Computed values

| formula | symmetry | functional | lowest zone-centre optic mode frequency (negative when imaginary) [cm-1] |
|---|---|---|---|
| TiNb2N3 | P4/mmm | PET-OMat-S (machine-learned potential) | -184.3 |